Simulation summary

Q: What does GGA-PBEsol give for a (110)-oriented surface of Heusler TaRu2Al (6.5 Å film)?
A: The mean NN distance is 2.586 Å, the distance between the top and bottom atomic planes of the slab is 4.606 Å and the shortest nearest-neighbor distance is 2.557 Å.